First-principles data

Hf3Ti2Ga3 [P63/mcm, No. 193], (0001) biaxial strain, ε = +2.4% by LDA => energy relative to the unstrained cell 14.67 meV/atom, mean in-plane stress, positive in tension 5.849 GPa
Fe7Co [P-6m2, No. 187] by MACE-MPA-0 (machine-learned potential) => lowest optical phonon at the zone centre (negative if imaginary) 34.67 cm⁻¹
InY3Al2N6 [P3m1] by PET-MAD-S 1.6 (machine-learned potential) (remark: without LO-TO splitting) => highest zone-center phonon frequency 810 cm-1
MgZnO2 [P3m1], P3m1 order with 33% unlike pairs by PBE => formation energy -2.08 eV/atom
Zr2Rh2BiSb [R3m, No. 160] by rev-vdW-DF2 => calculated smallest direct gap 1.411 eV
NiPd [Pm-3m, No. 221], at p = 1.5 GPa by PBEsol => net magnetic moment 0.46 μB/atom
InS [C2/m], +1% biaxial strain in the (001) plane, other dimensions held by PBE+D3(BJ) => hole mass (harmonic mean over directions) 0.323 m_e, energy relative to the unstrained cell 2.089 meV/atom, mean in-plane stress, positive in tension 1.423 GPa
CdGa2SiO6 [P-3m1] by PBE+D3(BJ) => mean electron effective mass 0.24 m_e
BiSbSe3, freestanding sheet, isotropic in-plane strain of +0.75% by PET-OMAD-S+D3(BJ) (machine-learned potential) => lowest optical phonon at the zone centre (negative if imaginary) 46.17 cm⁻¹
ordered Zr0.5Ti0.5O2 [Cmmm, No. 65], uniaxially strained by -0.75% along [001] by rigid-ion Morse (force field) => lowest optical phonon at the zone centre (negative if imaginary) 178.7 cm⁻¹
Bi2ScFeO6 [R3], +3% biaxial strain in the (11-20) plane by PBEsol => largest spin moment on one atom 3.937 μB, energy relative to the unstrained cell 10.02 meV/atom, mean in-plane stress, positive in tension 4.159 GPa
BaSr2Ru3O9 [P4/mmm, No. 123], (100) biaxial strain, ε = +1% by PBEsol (remark: doubtful) => net magnetic moment 0.00 μB/atom
BaTeSe [Fmmm, No. 69] by GLLB-SC => mean electron effective mass 0.41 m_e
CsCl-type AlRu, -3% axial strain along [111] at fixed cross-section by LDA => lowest optical phonon at the zone centre (negative if imaginary) 325.1 cm⁻¹
C40 TaSi2 by r2SCAN (remark: doubtful: it includes the strain energy of another functional's geometry) => formation energy -0.45 eV/atom; vs experiment: formation enthalpy = -119.3 kJ/mol (298 K)
Ti2CoCuSn2 [P3m1] by PET-OMat-S (machine-learned potential) => elastic constant C44 59.27 GPa, Poisson's ratio (Hill average) 0.319, longitudinal speed of sound in a polycrystal 4.689 km/s, transverse speed of sound in a polycrystal 2.417 km/s, elastic Debye temperature 312.6 K